Simulation summary

DFT-LDA predicts that GeSeTe [P21/m] has a DOS near E$_{F}$ (about ±0.2 eV) of 0.055 states/eV per atom.
r2SCAN meta-GGA predicts that a neutral Cu vacancy defect in trigonal SrCu$_{2}$SnSb$_{2}$ [P$\bar{3}$m1] (supercell size: 24 atoms) has an average outward displacement of the defect's nearest neighbors of -0.082 Å and a largest displacement magnitude among host-lattice atoms of 0.316 Å.
r2SCAN+D3(BJ) predicts that a neutral Se vacancy defect (site 5 of 8) in trigonal Hf$_{4}$ZrSe$_{8}$Te$_{2}$ [P3m1] (supercell size: 45 atoms) has a DOS near E$_{F}$ (about ±0.4 eV) of 0.275 states/eV per atom.
DFT-LDA predicts that Pb substituting for In in ScZr9In2 [P4/mmm] (1 in 4) has a DOS near E$_{F}$ (about ±0.4 eV) of 1.221 states/eV per atom.
HSE06 hybrid DFT predicts that the (100) surface of MgZr3N4 [I4/mmm] (11.3 Å film) (remark: doubtful: it includes the strain energy of another functional's geometry) has a surface energy of 1.48 J m⁻².
HSE12s gives a (11$\bar{2}$0) slab of rhombohedral FrLuSe$_{2}$ [R$\bar{3}$m] (10.3 Å thick film) an E$_{vac}$ − E$_{CBM}$ of 1.89 eV.
DFT (PBEsol) gives monoclinic MgCd$_{2}$ZnTe$_{4}$ [Cm] an aggregate compressional wave velocity V$_{P}$ of 3.385 km/s, a transverse sound velocity v$_{t}$ of the polycrystalline aggregate of 1.645 km/s and an elastic Debye temperature θ$_{D}$ of 172.7 K.
rSCAN gives tetragonal K$_{2}$Na$_{2}$OBr$_{2}$ [I4/mmm] (remark: doubtful: it includes the strain energy of another functional's geometry) a formation energy per atom of -1.60 eV per atom.
MS-B86bl gives a (11$\bar{2}$0) slab of rhombohedral CdGaAsS [R3m] (16.2 Å thick film) (remark: doubtful: it includes the strain energy of another functional's geometry) a surface energy of 0.38 J m⁻².
DFT (PBEsol) gives Co5PdCu2O2 [I4/mmm] a formation energy per atom of -0.02 eV per atom.
HSE06 hybrid DFT predicts that a (100) slab of tetragonal ZrGaSe [P4/nmm] (3.7 Å thick film) has a DOS near E$_{F}$ (about ±0.2 eV) of 0.380 states/eV per atom.
HSE06 hybrid DFT predicts that the (010) surface of ScPb2BiO6 [P21/c] (8.8 Å film) has an avg. NN distance r$_{NN}$ of 2.095 Å, a z$_{max}$ − z$_{min}$ of the slab's atomic positions of 8.729 Å and a shortest nearest-neighbor distance of 1.957 Å.
HSE06 hybrid DFT predicts that hexagonal YRu$_{6}$As$_{4}$ [P$\bar{6}$m2] has a DOS near E$_{F}$ (about ±0.4 eV) of 0.351 states/eV per atom.
r2SCAN+rVV10 gives Hg substituting for Ga in a sheet of InGaSTe (1 in 9) (remark: doubtful) a workfunction of 5.69 eV.
r2SCAN meta-GGA gives a (001) slab of monoclinic InGa$_{2}$AlSe$_{6}$ [C2/c] (9.8 Å thick film) an E$_{vac}$ − E$_{CBM}$ of 4.69 eV.
revTPSS gives a (100) slab of tetragonal RbMgBi [P4/nmm] (12.4 Å thick film) (remark: doubtful: it includes the strain energy of another functional's geometry) a surface energy of 0.38 J m⁻².
HSE06 hybrid DFT gives a (100) slab of tetragonal BaZnTiSe$_{4}$ [P4/nbm] (16.3 Å thick film) an E$_{vac}$ − E$_{CBM}$ of 3.76 eV.
MACE-MPA-0 (machine-learned potential) gives a (11$\bar{2}$0) slab of rhombohedral FeCo$_{4}$Ni$_{3}$ [R3m] (3.7 Å thick film) a surface energy of 2.43 J m⁻².
r2SCAN meta-GGA gives a (10$\bar{1}$0) slab of hexagonal Y$_{2}$Pt$_{3}$Cu [P6$_{3}$/mmc] (4.7 Å thick film) a workfunction of 3.58 eV.
DFT (PBEsol) predicts that a thin film exposing the (100) face of CaScSe$_{2}$ (thickness ≈ 8 Å, indexed as {110} in the underlying cubic cell, Ba substituted for the outermost Ca) has a DOS near E$_{F}$ (about ±0.2 eV) of 0.493 states/eV per atom.
DFT-LDA predicts that tetragonal MnFe$_{2}$Al [I4/mmm] has a largest local spin magnetic moment μ$_{spin}$ of 2.013 μB.
DFT (PBEsol) gives the (110) surface of chalcopyrite GaAlAs2 [I-42d] (10.0 Å film) an IP of 5.14 eV.
HSE06 hybrid DFT gives Ag replacing Ge in chalcopyrite MgGeAs$_{2}$ (1/8 substitution) a theoretical largest energy gap near the Fermi level of 1.057 eV and a theoretical E$_{LUMO}$ − E$_{HOMO}$ of 0.000 eV.
DFT-LDA gives a (001) slab of tetragonal NbIr$_{2}$ [I4$_{1}$/amd] (12.0 Å thick film) (remark: doubtful: it includes the strain energy of another functional's geometry) a surface energy of 3.65 J m⁻².